DFT results

r2SCAN+rVV10 run on a-Si3N4 surface bearing 4.3 NH2 groups and 4.3 NH groups per nm², bis(ethylcyclopentadienyl)ruthenium adsorbed on a full inhibitor layer of acetylacetone (enol) (bound by Hacac + NH2* → C5H7O2* + NH3; 3.4 per nm²), lateral cell area: 1.16 nm² (remark: not checked against measurements; one patch of a glass that a learned potential made; the slab has a lower form) finished: molecular adsorption energy, E(surface + molecule) − E(surface) − E(molecule) = -0.77 eV
HSE06-D3(BJ)//r2SCAN+rVV10 run on methylated a-SiO2 (SiOCH model) with 2.8 Si-CH3 and 1.4 OH per nm², trichloro(propyl)silane adsorbed, lateral cell area: 1.45 nm² (remark: not checked against measurements; one patch of a glass that a learned potential made; the slab may have a lower form) finished: molecular adsorption energy, E(surface + molecule) − E(surface) − E(molecule) = -0.81 eV
rev-vdW-DF2//r2SCAN+rVV10 run on bare W(110), bis(ethylbenzene)molybdenum adsorbed on a full inhibitor layer of bis(dimethylamino)dimethylsilane (bound by SiMe2(NMe2)2 → SiC4H12N* + C2H6N*; 1.3 per nm²), less one molecule per cell,, 1.48 nm² cell (remark: not checked against measurements; a structure isn't fully relaxed; crowded by its periodic images) finished: molecular adsorption energy, E(surface + molecule) − E(surface) − E(molecule) = -2.42 eV
rev-vdW-DF2//r2SCAN+rVV10 run on bare Ru(0001), RuO4 adsorbed on a full inhibitor layer of HCOOH (bound by HCOOH → CHO2* + ½ H2; 7.6 per nm²), 1.57 nm² cell (remark: not checked against measurements) finished: molecular adsorption energy, E(surface + molecule) − E(surface) − E(molecule) = -1.09 eV